Computed values

## Cl2 bound to hydroxylated α-Al2O3(0001), areal density of bridging OH 15.3/nm², associative (non-dissociative) adsorption at 0.73 nm⁻²
rev-vdW-DF2//r2SCAN+rVV10 results
remark: not checked against measurements
electronic adsorption energy ΔE_ads, exothermic negative: -0.63 eV